We ran HSE on K2HfHF5 in Amm2 and found that its computed band gap is 6.54 eV.